Computed values

According to r²SCAN, monoclinic AgGe13Si17P in Pm, #6 has a Si 3p orbital occupancy per atom of 2.7, an occupied Si 3p band centre relative to EF of -4.11 eV, a P 3p orbital occupancy per atom of 3.8 and an occupied P 3p band centre relative to EF of -3.56 eV.
According to r2SCAN+rVV10, monoclinic Rb2RhCl4F2 in C2/m, #12 has an effective mass of electrons at an angle of 2° to the crystallographic a axis of 4.0 m_0, an electron effective mass along [010] of 7.1 m_0 and an electron effective mass me* at 2° from the (001) normal of 50 m_0.
At the r2SCAN shifted to the HSE06 gap + spin-orbit coupling level, monoclinic Tl2Sr3I8 in C2/m, #12 shows an E_onset (direct absorption, α = 1/μm) of 3.83 eV, a theoretical absorption threshold measured from the band-gap energy of 0.04 eV, an E_onset (direct absorption, α = 10/μm) of 4.03 eV, an α_dir(589 nm) of 0.00 per μm and a theoretical maximum power conversion efficiency of a 0.5 μm thick solar cell from direct absorption of 0.2 %.
According to r²SCAN, the 193Ir Mössbauer spectrum of CaYIrGe2 in C2/m has an isomer shift (IS) at the Ir site relative to Ir metal of 0.35 mm/s.
According to r²SCAN, the 99Ru Mössbauer spectrum of BaRuZnGa2 in P4/mmm has an isomer shift (IS) at the Ru site relative to Ru metal of -0.24 mm/s, a ruthenium nuclear quadrupole coupling e²Qq of -0.11 mm/s, a principal EFG component Vzz at the Ru site of -1.37 ×10²¹ V/m² and a quadrupole asymmetry parameter for ruthenium of 0.00.
At the r²SCAN level, BaCaAg2 in P4/mmm shows an ε1 at 633 nm of 0.96 and an Im(ε) at 633 nm of 11.
At the r2SCAN+rVV10 level, trigonal ScInGeBr6 in P312, #149 shows an electron DOS effective mass of 12 m_0, a conduction-band effective DOS at room temperature of 9.8e+20 cm^-3, an energy separation between the two lowest conduction bands of 0.00 eV, a mh of 1.4 m_0, a hole DOS effective mass of 1.7 m_0 and an effective valence band density of states (300 K) of 5.7e+19 cm^-3.
At the r²SCAN level, cubic HfZrCoIr in F-43m, #216 shows a total magnetic moment per atom of 0.44 μB per atom.
According to r²SCAN, orthorhombic Sc2ZrZn5 in Amm2, #38 has a colour parameter L* of 76, an a* of 3, a color parameter b* of 3 and a C* value in CIELAB color space of 5.
According to r2SCAN+rVV10, trigonal CsTlSnBr6 in P312, #149 has a me* of 1.90 m_0.
At the r²SCAN level, monoclinic Sr6PtZn2 in P2_1/c, #14 shows a total spin mag. moment incl. SO coupling of 0.19 μB per formula unit.
According to r²SCAN, V2MnCoIr2Al2 in P-4m2 has a logarithmic derivative of the magnetic moment with respect to volume of 1.98 and a bulk modulus −V(∂P/∂V) of 186 GPa.
According to r2SCAN+U, triclinic KCu2SnF8 in P-1, #2 has a minimum copper–fluorine bond distance d_min of 1.95 Å, a minimum tin–fluorine bond distance d_min of 1.97 Å and a minimum potassium–fluorine bond distance d_min of 2.69 Å.
According to r2SCAN+rVV10, orthorhombic K3Br2F in Pnma, #62 has a convex hull distance ΔE_hull of 46 meV/atom, a cohesive energy per atom of 3.36 eV per atom and a ρ_calc of 2.72 g/cm3.
At the r²SCAN level, tetragonal Fe5CoRh2 in I4/mmm, #139 shows a bare conduction-electron plasma energy Ep of 4.62 eV, a smallest principal value of unscreened ħω_p of 4.55 eV, a percentage of solar radiation absorbed by an opaque slab of 39 %, a daylight transmittance of a 10 nm film of 17 %, a hyperbolic bandwidth of 0.00 eV and an avg. Im ε_inter for λ from 800 to 2500 nm of 39.
At the r²SCAN level, Y6TeO12 in R-3 shows a bulk-to-shear modulus ratio of 2.03, a longitudinal wave speed cL of 6.82 km s⁻¹, a transverse elastic wave velocity vt of 3.72 km s⁻¹, a Debye velocity of 4.14 km s⁻¹, a θD of 517 K and a κ_min of 1.4 W m-1 K-1.